According to Eliashberg theory (on r2SCAN's linear response, with PBEsol's spin-orbit correction), Hf$_3$N$_4$Sc$_2$ in P-3m1 has a product of λ and the phonons' mean square energy in r2SCAN, with any correction for spin-orbit coupling of 564 meV² and a logarithmic mean energy of the phonons that couple in r2SCAN, with any correction for spin-orbit coupling of 23.7 meV.
According to r2SCAN, Cd$_2$Se$_3$Zn in Cmc2$_1$ has a density of 5.48 g/cm³, an energy above competing phases of 4 meV/atom and a cohesive energy of 2.66 eV/atom.
At the r2SCAN+DMFT at 600 K with no U on the anions, paramagnetic, from the conductivity under 0.5 eV level, Li$_4$O$_5$Ti$_2$ in Cmmm shows a plasma energy of the conductivity under 0.5 eV by DMFT of 3.13 eV.
According to r2SCAN, the Tb-Rh-Al compound Tb2RhAl3 in R-3m, rhombohedral has a resistivity at 300 K of 29.7 μΩ cm.
At the r2SCAN+rVV10 level, Ag2MgSiSe4 in Pc shows a bulk modulus of 54 GPa.
According to r2SCAN+rVV10, CuIn$_3$P$_2$Te$_2$(001) surface in P-4m2 has a surface energy of 0.42 J/m².
At the r2SCAN+DMFT at 600 K with no U on the anions, paramagnetic level, NaTi2O4 in Pnma shows an energy of the lowest plasmon by DMFT, for the best-conducting or the mean polarisation of 1.76 eV.
According to revTPSS, Heusler AlNi$_2$Ta has a volume of 12.9 Å³ per atom.